Computed values

formula & space group & system & functional & bulk modulus [GPa] \\
\hline
cubic Cs$_2$RbCrF$_6$ & Fm-3m & - & DFT-r2SCAN & 39 \\
orthorhombic Ba$_2$SnAsBi & Cmc2$_1$ & - & MACE-MPA-0 (machine-learned potential) & 30 \\
tetragonal Fe$_7$Pt$_2$Pd$_5$ & P4/mmm & - & PET-OMat-S (machine-learned potential) & 152 \\
tetragonal InSbS$_2$ & P4/mmm & - & DFT-r2SCAN & 63 \\
TiMoIr₂Co₄ & Amm2 & - & SevenNet-0 (machine-learned potential) & 215 \\
rhombohedral CdSc$_2$SnO$_6$ & R3 & - & DFT-PBEsol & 167 \\
Ti2V2SiGe & I4mm & - & PET-OMat-S (machine-learned potential) & 152 \\
trigonal Co$_7$Pd$_2$ & P-31m & - & PET-OMat-S (machine-learned potential) & 162 \\
orthorhombic CsHg$_2$InTe$_4$ & I222 & - & DFT-PBEsol & 14 \\
V2Fe2PtNi3 & I4mm & - & DFT-PBEsol & 223 \\
tetragonal AlTi$_4$W$_5$ & P4/mmm & - & DFT-HSE06 & 193 \\
rhombohedral Ta$_7$Ni$_6$ & R-3m & - & MACE-MPA-0 (machine-learned potential) & 216 \\
monoclinic Sr$_2$GeO$_2$S$_2$ & C2/m & same cell size and shape as Sr$_2$SnO$_2$S$_2$ & DFT-r2SCAN & 48 \\
hexagonal TaW$_2$ & P6$_3$/mmc & - & EAM (force field) & 235 \\
MgZrNi4 & F-43m & - & DFT-HSE06 & 162 \\
orthorhombic Sc$_2$SbS & Pmmn & - & DFT-PBEsol & 83 \\
trigonal Ga$_3$AlSbAs$_3$ & P3m1 & - & DFT-PBEsol & 64 \\
TiTa2Mo5 & I4/mmm & - & PET-MAD-S 1.6 (machine-learned potential) & 177 \\
orthorhombic PbZn$_2$O$_3$ & Immm & same cell size and shape as BaZn$_2$O$_3$ & DFT-r2SCAN & 110 \\
orthorhombic TiV$_4$Mo & Cmmm & - & DFT-r2SCAN & 185 \\
orthorhombic zirconium monogermanide & Pnma & - & DFT-PBEsol & 138 \\
monoclinic Ag$_5$Cu$_3$ & P2/m & - & MACE-MPA-0 (machine-learned potential) & 93 \\
hexagonal CsRbPdGe$_2$ & P-6m2 & - & DFT-r2SCAN & 18 \\
orthorhombic MgCdZnHgS$_4$ & Pmm2 & - & PET-OMAD-S (machine-learned potential) & 62 \\